Simulation summary

Pt2FeMg [P4/mmm] by HSE06 -> B0 70 GPa